| Compound | System | Method | Remark | Trap energy E_T − E_V for the 0/-2 transition, with E_V of 4H-SiC [eV] |
|---|---|---|---|---|
| C_i near the SiO2/4H-SiC(0001) and (000-1) interfaces (structure model 3) | SiO2 on C-face 4H-SiC(000-1), 0.6 Å from interface 2 into the amorphous SiO2, bonded to 1 C and 1 O (charge +2), bonded to 1 C, 1 H, 1 O and 1 Si (charge -2) | r²SCAN | one site in one model; one charge is only metastable; includes a wider rearrangement of the stack; the defect moves or rebonds away from this site; the same calculation in HSE06 missed its lab check | 2.81 |